Computed values

## Rh₂ZnB (space group Cmcm)
optPBE-vdW results
DOS within ~0.2 eV of E_F: 0.351 states/eV per atom